Computed values

4H-SiC, pair made of a vanadium-on-Si substitution and H at an interstitial site, at the k site of Si, total magnetic moment 1 μ_B for q = -1 and 2 μ_B for q = -2 / hybrid DFT (HSE06) (remark: such values missed their lab check) / E_rel (q = -1, from the q = -2 geometry) 0.35 eV / S (q = -1, from the q = -2 geometry) 4.0 / energy of the effective phonon mode at charge -1, 1D configuration coordinate for the -1/-2 transition 80 meV / E_rel (q = -2, from the q = -1 geometry) 0.35 eV / S (q = -2, from the q = -1 geometry) 4.1 / energy of the effective phonon mode at charge -2, 1D configuration coordinate for the -1/-2 transition 78 meV
monoclinic HfO2 in P21/c, C on O's site next to La on Hf's site, on the O site with 3 Hf neighbours at a mean 2.08 Å, net spin 2 μB at charge +1 and 1 μB at charge 0, in a metastable form at charge 0 / DD-r2SCAN (remark: it has rearranged away from the named sites; one charge is never the lowest (negative U); such values missed their lab check) / E_rel (q = +1, from the q = 0 geometry) 1.29 eV / S (q = +1, from the q = 0 geometry) 41 / energy of the effective phonon mode at charge +1, 1D configuration coordinate for the +1/0 transition 27 meV / E_rel (q = 0, from the q = +1 geometry) 1.11 eV / S (q = 0, from the q = +1 geometry) 34 / energy of the effective phonon mode at charge 0, 1D configuration coordinate for the +1/0 transition 27 meV
monoclinic ZrO2, Se-on-O substitution, O site with 4 Zr ligands, mean bond length 2.21 Å, net spin moment 0 μB when the charge is +6 and 1 μB when it is +5, metastable geometry at charge +6 / HISS (remark: it has rearranged away from the named sites; one charge is never the lowest (negative U); an unsure charge correction; such values missed their lab check) / E_rel (q = +6, from the q = +5 geometry) 2.38 eV / E_rel (q = +5, from the q = +6 geometry) 3.32 eV